Crystal	Symmetry	Theory	Result
BaDy2NiO5	#71	r²SCAN+U	largest spin moment within a sphere without 4f moments 1.60 μB
DyCu(TeO3)2Cl	P21/c	r²SCAN+U	largest spin moment within a sphere without 4f moments 0.71 μB; best other order less best altermagnet -3.3 meV per magnetic atom
PrVGe3	P63/mmc	r2SCAN	largest spin moment within a sphere without 4f moments 1.56 μB; mean spin splitting in the top 1 eV of filled states 0.041 eV; mean spin splitting in the bottom 1 eV of empty states 0.055 eV; largest spin polarisation of a current 0.0 %; best other order less best altermagnet 48 meV per magnetic atom
Ruddlesden–Popper SrTb2Fe2O7	-	r²SCAN+U	largest spin moment within a sphere without 4f moments 3.87 μB; mean spin splitting in the top 1 eV of filled states 0.005 eV; mean spin splitting in the bottom 1 eV of empty states 0.002 eV; best other order less best altermagnet 0.0 meV per magnetic atom
ErCo3Ga2	P6/mmm	r2SCAN	largest spin moment within a sphere without 4f moments 1.85 μB
Tb5CoSb2	#62	r²SCAN+rVV10	largest spin moment within a sphere without 4f moments 0.78 μB; best other order less best altermagnet -13 meV per magnetic atom
Ho-211 (BaHo2CuO5)	-	r²SCAN+U	largest spin moment within a sphere without 4f moments 0.65 μB; best other order less best altermagnet -2.5 meV per magnetic atom
BaPr2MnS5	#140	r2SCAN	largest spin moment within a sphere without 4f moments 3.99 μB
BaNd2CoO5	#71	r²SCAN+U	largest spin moment within a sphere without 4f moments 2.47 μB
Sm2MnTiO6	P21/c	r²SCAN+U	largest spin moment within a sphere without 4f moments 4.17 μB; best other order less best altermagnet -1.7 meV per magnetic atom
NaNd2OsO6	#14	r2SCAN	largest spin moment within a sphere without 4f moments 1.37 μB; mean spin splitting in the top 1 eV of filled states 0.014 eV; mean spin splitting in the bottom 1 eV of empty states 0.011 eV; best other order less best altermagnet -0.2 meV per magnetic atom
Ho2FeC4	Ibam	r2SCAN	largest spin moment within a sphere without 4f moments 0.53 μB
Nd3CoGaS7	#173	r2SCAN	largest spin moment within a sphere without 4f moments 2.45 μB; best other order less best altermagnet -3.9 meV per magnetic atom
Sm2Fe12P7	#174	r2SCAN	largest spin moment within a sphere without 4f moments 2.86 μB
Dy2CoSi2	#12	r2SCAN	largest spin moment within a sphere without 4f moments 1.07 μB
LTT Pr2NiO4	-	r²SCAN+U	largest spin moment within a sphere without 4f moments 1.61 μB; mean spin splitting in the top 1 eV of filled states 0.007 eV; mean spin splitting in the bottom 1 eV of empty states 0.004 eV; best other order less best altermagnet 0.0 meV per magnetic atom